RPBE predicts that C migration by the interstitial mechanism in rock-salt ZrN in Fm-3m (path: the lowest for long-range travel) (remark: not checked against measurements) has a migration energy barrier of 2.05 eV, a pressure derivative of the migration barrier, dE_m/dP of 0.9 Å^3, a rate of change of the diffusion barrier with equibiaxial tensile strain in the (001) plane of -20 meV/% and a strain sensitivity of the diffusion (migration) barrier, ∂E_m/∂ε, uniaxial stress along [100], tension positive of -8 meV/%.
DFT (PBEsol) gives surface V_Ca on CaSi(110) (CrB prototype, Ca termination) (lowest-energy termination, no surface reconstruction) (remark: the same calculation in r2SCAN missed its lab check on pure metals' adatoms; uses lower magnetic states in which it wasn't relaxed; this ideal face wouldn't be stable in equilibrium) a barrier height for migration along the [001] direction of 0.49 eV and an energy barrier to migration at right angles to [001] of 0.92 eV.